Computed values

Within r²SCAN+rVV10, Cl-substituted, OH-terminated amorphous Al2O3 (rearranged, 0.9 OH nm⁻² replaced) (1.11 nm² cell) (remark: a rebuilt layer, which a real surface needn't reach; from a provisional projection; one patch of a glass that a learned potential made) is found to have a ⟨ICOHP⟩ of Cl–Al bonds, added Cl bound to 1 Al of -7.47 eV and a mean Cl-Al bond order (ICOBI) for added Cl bonded to 1 Al of 0.88.